Q: What does r²SCAN with HSE06's shift give for amorphous La0.57Mg0.43Ox (remark: a learned potential made the glass)?
A: The calculated Tauc gap is 4.95 eV and the RI at 633 nm is 1.987.

Q: What does r²SCAN with HSE06's shift give for amorphous Sn0.71Zn0.18Ga0.11Ox (remark: a learned potential made the glass)?
A: The calculated Tauc gap is 2.28 eV and the RI at 633 nm is 2.061.